Q: What does PBEsol+D3(BJ) give for a two-dimensional crystal of In<sub>2</sub>SeS (2L, θ = 180°, S atop In) (remark: doubtful)?
A: The ionization potential is 5.70 eV.

Q: What does HSEsol give for a two-dimensional crystal of GeSb<sub>2</sub>Se<sub>4</sub> (remark: doubtful)?
A: The ionization potential is 5.16 eV.